Simulation summary

Q: What does ωB97M-V//ωB97X-D3(BJ) give for the gas-phase dissociative ionization e⁻ + GeMe3(SiH3) → GeMe2(SiH3) + CH3⁺ + 2 e⁻ (remark: not checked against measurements)?
A: The thermochemical threshold energy at 0 K is 13.02 eV.

Task: estimate the PBE0-D3(BJ)//ωB97X-D3(BJ) result for the gas-phase dissociative electron attachment e⁻ + Ru(C2Me2)(CO)4 → Ru(CO)4⁻ + MeC≡CMe (C2Me2: 2-butyne) (remark: not checked against measurements).
Answer: thermochemical threshold energy at 0 K -0.82 eV

Task: estimate the ωB97M-V//ωB97X-D3(BJ) result for the gas-phase dissociative electron attachment e⁻ + As2H4 → AsH2AsH + H⁻ (parent molecule: diarsane) (remark: not checked against measurements).
Answer: thermochemical threshold energy at 0 K 2.27 eV

Task: estimate the ωB97M-V//ωB97X-D3(BJ) result for the gas-phase dissociative ionization e⁻ + nBuSH → CH2CH2SH + C2H5⁺ + 2 e⁻ (parent molecule: 1-butanethiol) (remark: not checked against measurements).
Answer: thermochemical threshold energy at 0 K 11.68 eV

Task: estimate the r2SCAN-D4//ωB97X-D3(BJ) result for electron-impact cracking of InH(OH) gas to In(OH)⁺ + H + 2e⁻ (remark: not checked against measurements).
Answer: thermochemical threshold energy at 0 K 9.97 eV

Q: What does ωB97M-V//ωB97X-D3(BJ) give for the gas-phase dissociative ionization e⁻ + nBuOH → CH2CH2OH⁺ (rearranged) + C2H5 + 2 e⁻ (parent molecule: 1-butanol)?
A: The thermochemical threshold energy at 0 K is 10.02 eV.

Q: What does PBE0-D3(BJ)//ωB97X-D3(BJ) give for the gas-phase dissociative ionization e⁻ + BCl3(NHMe2) → BCl3⁺ + HNMe2 + 2 e⁻ (remark: not checked against measurements)?
A: The thermochemical threshold energy at 0 K is 12.60 eV.

Task: estimate the r2SCAN-D4//ωB97X-D3(BJ) result for the gas-phase dissociative ionization e⁻ + ZnMe(dmae) → Zn(dmae)⁺ + CH3 + 2 e⁻ (dmae: 2-dimethylaminoethoxo) (remark: not checked against measurements).
Answer: thermochemical threshold energy at 0 K 9.65 eV

Task: estimate the ωB97M-V//ωB97X-D3(BJ) result for the gas-phase ion-pair formation e⁻ + BMe2Br → BMe2⁺ + Br⁻ + e⁻ (remark: not checked against measurements).
Answer: thermochemical threshold energy at 0 K 7.19 eV

Q: What does ωB97M-V//ωB97X-D3(BJ) give for the gas-phase dissociative ionization e⁻ + V(O)Me3 → V(O)Me2 + CH3⁺ + 2 e⁻ (remark: not checked against measurements; unsure, as CCSD(T) disagrees)?
A: The thermochemical threshold energy at 0 K is 12.06 eV.

Task: estimate the CCSD(T)//ωB97X-D3(BJ) result for the gas-phase dissociative ionization e⁻ + SnMeBr → SnBr⁺ + CH3 + 2 e⁻ (remark: not checked against measurements).
Answer: thermochemical threshold energy at 0 K 9.44 eV

Q: What does B2GP-PLYP-D3(BJ)//ωB97X-D3(BJ) give for the Ga(OH)2⁻ + OH channel of dissociative attachment to Ga(OH)3 in the gas phase (remark: not checked against measurements)?
A: The thermochemical threshold energy at 0 K is 2.33 eV.

Task: estimate the B2GP-PLYP-D3(BJ)//ωB97X-D3(BJ) result for the ZrF4⁻ + PH3 channel of dissociative attachment to ZrF4(PH3) in the gas phase (remark: not checked against measurements).
Answer: thermochemical threshold energy at 0 K -0.09 eV

Q: What does B2GP-PLYP-D3(BJ)//ωB97X-D3(BJ) give for the gas-phase ion-pair formation e⁻ + Ni(MeCp)(allyl) → Ni(MeCp)⁺ + allyl⁻ + e⁻ (remark: not checked against measurements; the double hybrid and the other functionals disagree; a ground state's spin is unsure)?
A: The thermochemical threshold energy at 0 K is 10.20 eV.

Q: What does ωB97M-V//ωB97X-D3(BJ) give for dissociative electron attachment to gas-phase MoBr(CO) yielding Br⁻ and Mo(CO) (remark: not checked against measurements)?
A: The thermochemical threshold energy at 0 K is 1.00 eV.

Task: estimate the ωB97M-V//ωB97X-D3(BJ) result for ion-pair production in the gas phase (e + WCl(OH) → WCl⁺ + OH⁻ + e) (remark: not checked against measurements; a ground state's spin is unsure).
Answer: thermochemical threshold energy at 0 K 11.49 eV

Task: estimate the B2GP-PLYP-D3(BJ)//ωB97X-D3(BJ) result for the gas-phase dissociative electron attachment e⁻ + TaCl4(OMe) → TaCl4 + OCH3⁻ (remark: not checked against measurements).
Answer: thermochemical threshold energy at 0 K 2.75 eV

Task: estimate the B2GP-PLYP-D3(BJ)//ωB97X-D3(BJ) result for the gas-phase reaction e + CF3SO3H → CF3SO3⁺ + H + 2e with rearrangement of the fragment ion (parent molecule: trifluoromethanesulfonic acid) (remark: not checked against measurements).
Answer: thermochemical threshold energy at 0 K 13.04 eV

Task: estimate the PBE0-D3(BJ)//ωB97X-D3(BJ) result for electron-impact cracking of IF3 gas to IF2⁺ + F + 2e⁻ (remark: not checked against measurements).
Answer: thermochemical threshold energy at 0 K 12.83 eV

Task: estimate the ωB97M-V//ωB97X-D3(BJ) result for the electron-induced heterolytic cleavage CF3CH2CH3 → CH3CHCF3⁺ + H⁻ in the gas phase (parent molecule: 1,1,1-trifluoropropane) (remark: not checked against measurements).
Answer: thermochemical threshold energy at 0 K 12.27 eV

Q: What does PBE0-D3(BJ)//ωB97X-D3(BJ) give for the FeCl2(CO)2⁺ + CO + 2e⁻ channel in electron ionization of gas-phase FeCl2(CO)3 (remark: not checked against measurements; a ground state's spin is unsure)?
A: The thermochemical threshold energy at 0 K is 9.15 eV.

Task: estimate the PBE0-D3(BJ)//ωB97X-D3(BJ) result for the gas-phase dissociative ionization e⁻ + InMe(OiPr) → InMe + OiPr⁺ (rearranged) + 2 e⁻ (remark: not checked against measurements).
Answer: thermochemical threshold energy at 0 K 7.52 eV

Q: What does CCSD(T)//ωB97X-D3(BJ) give for the gas-phase ion-pair formation e⁻ + MoOCl(OMe) → MoOCl⁻ + OCH3⁺ (rearranged) + e⁻ (remark: not checked against measurements; some of this molecule's thresholds have a large triples correction; a ground state's spin is unsure)?
A: The thermochemical threshold energy at 0 K is 9.77 eV.

Task: estimate the B2GP-PLYP-D3(BJ)//ωB97X-D3(BJ) result for the gas-phase dissociative electron attachment e⁻ + Sc(SiMe3)Cl2 → Sc(SiMe3)Cl⁻ + Cl (remark: not checked against measurements; a ground state's spin is unsure).
Answer: thermochemical threshold energy at 0 K 4.24 eV

Task: estimate the PBE0-D3(BJ)//ωB97X-D3(BJ) result for the gas-phase ion-pair formation e⁻ + As(vinyl)3 → As(vinyl)2⁺ + C2H3⁻ + e⁻ (remark: not checked against measurements).
Answer: thermochemical threshold energy at 0 K 9.63 eV

Q: What does B2GP-PLYP-D3(BJ)//ωB97X-D3(BJ) give for dissociative electron attachment to gas-phase WO2F2 yielding WO2F⁻ + F (remark: not checked against measurements)?
A: The thermochemical threshold energy at 0 K is 3.61 eV.

Task: estimate the ωB97M-V//ωB97X-D3(BJ) result for the ZrCl4⁻ + AsH3 channel of dissociative attachment to ZrCl4(AsH3) in the gas phase (remark: not checked against measurements).
Answer: thermochemical threshold energy at 0 K -1.41 eV

Q: What does CCSD(T)//ωB97X-D3(BJ) give for the gas-phase dissociative ionization e⁻ + Fe(CO)2 → Fe(CO) + CO⁺ + 2 e⁻ (remark: not checked against measurements; some of this molecule's thresholds have a large triples correction; spin-contaminated; a ground state's spin is unsure)?
A: The thermochemical threshold energy at 0 K is 15.65 eV.

Task: estimate the ωB97M-V//ωB97X-D3(BJ) result for the gas-phase dissociative electron attachment e⁻ + Fe(O2CH) → Fe + O2CH⁻ (remark: not checked against measurements; a ground state's spin is unsure).
Answer: thermochemical threshold energy at 0 K 0.10 eV

Task: estimate the ωB97M-V//ωB97X-D3(BJ) result for the gas-phase dissociative electron attachment e⁻ + HfF4(SMe2) → HfF3(SMe2) + F⁻ (remark: not checked against measurements).
Answer: thermochemical threshold energy at 0 K 3.71 eV

Q: What does CCSD(T)//ωB97X-D3(BJ) give for the gas-phase reaction e + LiI → I⁺ + Li + 2e (remark: not checked against measurements)?
A: The thermochemical threshold energy at 0 K is 13.75 eV.

Q: What does ωB97M-V//ωB97X-D3(BJ) give for dissociative electron attachment to gas-phase CClBr2 yielding CBr2⁻ + Cl (remark: not checked against measurements)?
A: The thermochemical threshold energy at 0 K is 1.09 eV.